Simulation summary

Hf₀.₅Zr₀.₅O₂ (polar orthorhombic Pca2₁) doped with Mg on 6.25% of the cation sublattice and charge-balanced by vacancies on 3.12% of O sites, (111) film at +2% biaxial strain, one quasi-random Hf15Zr15Mg2O62 cell, uniform polarization reversal with the polar and spacer layers swapping roles by LDA (remark: the same calculation in r2SCAN+rVV10 missed its lab check; real films switch at far lower fields) -> intrinsic Ec from the steepest slope of the path (forward) 6.0 MV/cm, homogeneous-switching coercive field from the path's steepest slope, backward 2.9 MV/cm
reaction Rh(EtCp)(chd)* → Rh(cyclo[C(CHCH3)CHCHCHCH])(chd)* + H* on Rh(111) precovered with 7.6 O per nm², 1.57 nm² cell, chd: 1,3-cyclohexadiene by harmonic transition-state theory on r²SCAN+rVV10//rev-vdW-DF2 (remark: the same calculation in rev-vdW-DF2 missed its lab check on clean surfaces' barriers; the layer has a lower arrangement that the search missed; the barrier may be too high, as the path starts above the reactants' lowest state; counts from the reactant's rearranged layer; the top may be too high, as its layer is in a higher form than the reactant's; the search may have missed a lower arrangement of the layer; any barrier to entering the layer is left out; the slab's lower magnetic state isn't used; may be too fast, as any rise to the separated fragments isn't counted) -> decadic logarithm of the reactive sticking coefficient at 300 °C in the absence of blocking by the layer 0.0
Lu-doped orthorhombic Pbcn HfO₂ with 6.25% of cation sites doped and charge-compensating O vacancies on 1.56% of O sites, clamped to the polar phase's (001) plane at -2% biaxial strain, in its own lowest orientation, one quasi-random Hf30Lu2O63 cell by r²SCAN+rVV10 (remark: not checked against measurements) -> relative energy (polar Pca2_1 film = 0) 53.2 meV per formula unit
zinc blende GaN with P on 2.08% of the anion sites, stress-free, Ga48PN47 cell by r2SCAN (remark: not checked against measurements) -> ΔE vs. wurtzite (B4) 11.4 meV per formula unit
amorphous Ga-Zn oxide (Ga:Zn = 1:1), Ga atom (bonded to 4 O; 3.05 Å from the defect) at an O vacancy (charge +2; the missing O was bonded to 4 Zn; nearest metals Zn at 1.8 Å, Zn at 2.1 Å, Zn at 2.4 Å, Zn at 2.5 Å and Ga at 3.0 Å) by r2SCAN (remark: such values missed their lab check; a learned potential made the glass) -> ⁷¹Ga quadrupole coupling constant (C_Q) -10.8 MHz, asymmetry parameter of the nuclear quadrupole interaction 0.30
W(110)-(2×1) with 0.5 ML of O in threefold hollow sites, surface W atom (bonded to O and 10 W, and to Cl of the adsorbate; 1.2 Å below the adsorbate-free surface's top heavy atom; one of 3 alike) beside the adsorbed product of the step HfCl4 → HfCl3* + Cl*, coverage 0.88 per nm² by r²SCAN on r²SCAN+rVV10 geometries (remark: the product may have lower forms) -> Q_Bader of W (ground state) 0.50 e, Bader atomic charge q(W) in the core-hole final state, hole charge counted -0.05 e, range (max − min) of W 4f7/2 shifts over like atoms in the initial-state approximation 0.15 eV
amorphous In-Zn-O with In:Zn = 2:1, In atom (with a share of the trapped electrons; neighbours O at 2.18, 2.21, 2.24 and 2.31 Å; nearest metal In at 2.81 Å; 2.14 Å from the defect) at an O vacancy holding one H (charge -1; as H on metal; the missing O was bonded to 3 In and 1 Zn; nearest metals In at 1.9 Å, In at 2.1 Å, In at 2.6 Å, Zn at 2.7 Å and In at 2.9 Å) by LAK on r²SCAN geometries (remark: such values missed their lab check, which had only other elements; a learned potential made the glass; it may ionize in a larger cell; metals trap two of the electrons, and in HSE06 such forms are almost never as stable as charge +1; the sign means little, as η is near 1) -> QCC C_Q for In-115 -122 MHz, asymmetry parameter of the nuclear quadrupole interaction 0.81
hexagonal gallium mononitride, Fᵢ-P_N complex, charge +1, Cs symmetry, local vibrational mode: the 2nd highest of 4, mainly a stretch of Ga-P, in a phonon gap by HSE06 at r²SCAN's lattice (remark: its lab check passed, but had no case like this) -> ν_harm 488 1/cm